An In atom (bonded to 6 O at 2.05 to 2.45 Å) in a-In-Ga-O (cation ratio In:Ga = 3:1) (undefected host, quenched structure no. 7) was studied in HSE06 on r²SCAN geometries (remark: such values missed their lab check, which had only other elements; a learned potential made the glass), where its quadrupole coupling C_Q of ¹¹⁵In equals -239 MHz.
Within HSE06 on r²SCAN geometries, an In atom (bonded to 5 O; 3.46 Å from the defect) at an O vacancy (charge +2; the missing O was bonded to 2 In and 2 Zn; nearest metals In at 2.0 Å, In at 2.2 Å, Zn at 2.6 Å, Zn at 2.9 Å and Zn at 3.1 Å) in amorphous In-Ga-Zn oxide (In:Ga:Zn = 3:1:1) (remark: such values missed their lab check, which had only other elements; a learned potential made the glass; includes a lasting rearrangement of the glass) is found to have a quadrupole coupling C_Q of ¹¹⁵In of 300 MHz.
An In atom (bonded to 6 O; 3.20 Å from the defect) at interstitial H (charge +1; as a hydroxyl; nearest metals In at 2.5 Å, In at 2.5 Å, Ga at 2.5 Å, Ga at 2.5 Å and In at 2.9 Å) in amorphous 2:1:1 indium-gallium-zinc oxide was studied in HSE06 on r²SCAN geometries (remark: such values missed their lab check, which had only other elements; a learned potential made the glass; the sign means little, as η is near 1), where its quadrupole coupling C_Q of ¹¹⁵In equals 207 MHz.
Within r²SCAN, an In atom (bonded to 6 O at 2.09 to 2.22 Å) in amorphous 1:2:1 indium-gallium-zinc oxide (undefected host, quenched structure no. 5) (remark: such values missed their lab check, which had only other elements; a learned potential made the glass) is found to have a quadrupole coupling C_Q of ¹¹⁵In of -124 MHz and a field-gradient asymmetry η of 0.89.
Within HSE06 on r²SCAN geometries, an In atom (bonded to 5 O; 2.99 Å from the defect) at an O vacancy holding two H (charge +2; as one H on metal and a hydroxyl; the missing O was bonded to 2 In and 2 Ga; nearest metals Ga at 2.0 Å, In at 2.3 Å, Ga at 2.3 Å, In at 3.0 Å and In at 3.3 Å) in a-In-Ga-O (cation ratio In:Ga = 1:1) (remark: such values missed their lab check, which had only other elements; a learned potential made the glass; the sign means little, as η is near 1) is found to have a quadrupole coupling C_Q of ¹¹⁵In of 252 MHz.
Within LAK on r²SCAN geometries, an In atom (bonded to 6 O; 3.68 Å from the defect) at an O vacancy holding one H (charge +1; as H on metal; the missing O was bonded to 2 Ga and 1 Zn; nearest metals Ga at 1.9 Å, Ga at 1.9 Å, Zn at 2.3 Å, Zn at 3.6 Å and Zn at 3.7 Å) in amorphous 1:4:1 indium-gallium-zinc oxide (remark: such values missed their lab check, which had only other elements; a learned potential made the glass) is found to have a quadrupole coupling C_Q of ¹¹⁵In of -94 MHz.
An In atom (bonded to 6 O; 2.49 Å from the defect) at interstitial H (charge +1; as a hydroxyl; nearest metals In at 2.5 Å, Ga at 2.5 Å, In at 2.6 Å, In at 2.7 Å and Zn at 2.8 Å) in amorphous In-Ga-Zn oxide (In:Ga:Zn = 3:1:2) was studied in LAK on r²SCAN geometries (remark: such values missed their lab check, which had only other elements; a learned potential made the glass), where its quadrupole coupling C_Q of ¹¹⁵In equals -188 MHz.
An In atom (with a share of the trapped electrons; neighbours O at 2.08, 2.09 and 2.12 Å; nearest metal In at 2.77 Å; 3.54 Å from the defect) at interstitial H (charge -1; as a hydroxyl; nearest metals Zn at 2.5 Å, Zn at 2.5 Å, In at 2.7 Å, Zn at 2.7 Å and Zn at 2.8 Å) in amorphous In-Ga-Zn oxide (In:Ga:Zn = 1:1:4) was studied in r²SCAN (remark: such values missed their lab check, which had only other elements; a learned potential made the glass; metals trap two of the electrons, and in HSE06 such forms are almost never as stable as charge +1; includes a lasting rearrangement of the glass), where its quadrupole coupling C_Q of ¹¹⁵In equals -197 MHz and its field-gradient asymmetry η equals 0.68.
An In atom (bonded to 4 O; to 5 O without the defect; 2.46 Å from the defect) at an O vacancy (charge 0; the missing O was bonded to 3 In and 1 Zn; nearest metals In at 1.7 Å, Zn at 1.9 Å, In at 2.5 Å, In at 2.6 Å and In at 3.2 Å) in amorphous In-Ga-Zn oxide (In:Ga:Zn = 2:1:3) was studied in HSE06 on r²SCAN geometries (remark: such values missed their lab check, which had only other elements; a learned potential made the glass; includes a lasting rearrangement of the glass; the sign means little, as η is near 1), where its quadrupole coupling C_Q of ¹¹⁵In equals 279 MHz.
Within HSE06 on r²SCAN geometries, an In atom (bonded to 6 O at 2.14 to 2.32 Å) in amorphous In-Zn oxide (In:Zn = 2:1) (defect-free, quenched sample 6) (remark: such values missed their lab check, which had only other elements; a learned potential made the glass) is found to have a quadrupole coupling C_Q of ¹¹⁵In of 184 MHz.
Within HSE06 on r²SCAN geometries, an In atom (bonded to 5 O; to 6 O without the defect; 2.41 Å from the defect) at an O vacancy (charge +2; the missing O was bonded to 4 In; nearest metals In at 2.3 Å, In at 2.4 Å, In at 2.4 Å, Zn at 2.8 Å and In at 3.3 Å) in amorphous 1:1:2 indium-gallium-zinc oxide (remark: such values missed their lab check, which had only other elements; a learned potential made the glass; includes a lasting rearrangement of the glass) is found to have a quadrupole coupling C_Q of ¹¹⁵In of -223 MHz.
Within r²SCAN, an In atom (bonded to 5 O; 3.66 Å from the defect) at an O vacancy (charge +2; the missing O was bonded to 3 In; nearest metals In at 2.3 Å, In at 2.5 Å, In at 2.8 Å, In at 3.2 Å and In at 3.2 Å) in a-In-Zn-O (cation ratio In:Zn = 5:1) (remark: such values missed their lab check, which had only other elements; a learned potential made the glass) is found to have a quadrupole coupling C_Q of ¹¹⁵In of 216 MHz and a field-gradient asymmetry η of 0.46.